hybrid DFT (HSE06) run on SrTiO3, Sr migration by the vacancy mechanism, tetragonal, charge -2 (remark: In 80 sites r2SCAN's value is 4.28 eV, so it may not be converged with the cell's size; r2SCAN's value in the smaller cell, where this and the later corrections are taken, differs from the larger cell's by 0.20 eV; not checked against measurements) finished: activation energy for one hop over the second-shortest distance (3.91 Å) = 3.88 eV
DFT (r2SCAN) run on bixbyite Sc2O3 (Ia-3, #206), diffusion of interstitial Au, 1- charge state (remark: In r2SCAN a form with the displaced host atom further from the guest, or the host further rearranged, lies up to 0.8 eV below the lowest compact form) finished: E_mig for 3D diffusion = 1.41 eV
hybrid DFT (HSE06) run on ZnSe, F migration by the interstitial mechanism, zinc-blende, charge -1 (remark: this method missed its lab check) finished: barrier to long-range migration in 3D = 1.23 eV
hybrid DFT (HSE06) run on HfSiO4 (I41/amd), Pd migration by the interstitial mechanism, zircon-type, charge +2 finished: migration barrier Em in the [0 0 1] direction = 0.94 eV
RPA+ on r2SCAN's orbitals run on ordered ferroelectric HfZrO4, diffusion of interstitial B, 3+ charge state (remark: this method missed its lab check) finished: activation energy for migration along [1 0 0] = 0.80 eV
DFT (r2SCAN) run on rhombohedral LaAlO3 (R-3c, #167), diffusion of interstitial Mg, 2+ charge state (remark: 2 of the search's elastic bands or relaxations gave no result, which could hide a lower path) finished: E_mig for 3D diffusion = 0.70 eV
DFT (r2SCAN) run on α-quartz GeO2, diffusion of interstitial S, 2+ charge state (remark: this method missed its lab check) finished: barrier to long-range migration in 3D = 1.19 eV
hybrid DFT (HSE06) run on Ge, diffusion of interstitial Ru, neutral charge state, unpaired electrons: 2 finished: barrier to long-range migration in 3D = 0.53 eV
CCSD(T) embedded in RPA+ run on 3C-SiC, diffusion of interstitial P, 1+ charge state, unpaired electrons: 2 (remark: If the spin changes on the way, to 0 unpaired electrons, the barrier in HSE06 could be as low as 2.20 eV; The program warned of lost_moment; The region's orbitals weren't clearly set apart from the rest in both structures, so the two regions may not be alike; this method missed its lab check) finished: barrier to long-range migration in 3D = 2.17 eV
hybrid DFT (HSE06) run on rutile TiO2 (P42/mnm, #136), diffusion of interstitial Ru, 4+ charge state, unpaired electrons: 2 (remark: r2SCAN's barrier changed by -0.53 eV from the smaller supercell to the larger, so it may not be converged in the cell's size) finished: (0 0 1) in-plane migration barrier = 1.82 eV
r2SCAN on a learned potential's paths run on antiperovskite Mn3RhN (Pm-3m), N migration by the vacancy mechanism, path: the easiest finished: diffusion energy barrier = 2.26 eV
r2SCAN on a learned potential's paths run on In7GaO12 (C2/c, #15), V_O migration, ion charge: -2, path: the easiest finished: diffusion energy barrier = 0.99 eV
hybrid DFT (HSE06) run on GaAs, diffusion of interstitial H, 1+ charge state finished: barrier to long-range migration in 3D = 0.69 eV
r2SCAN on a learned potential's paths run on tetragonal perovskite BaTiO3, V_O migration, ion charge: -2, path: the easiest finished: diffusion energy barrier = 0.61 eV
hybrid DFT (HSE06) run on WS2, Cl migration by the interstitial mechanism, bulk 2H, charge +1 (remark: this method missed its lab check) finished: activation energy for migration in the (0 0 1) plane = 0.03 eV
CCSD(T) embedded in RPA+ run on garnet Y3Al5O12, diffusion of interstitial Li, 1+ charge state (remark: this method missed its lab check) finished: barrier to long-range migration in 3D = 0.29 eV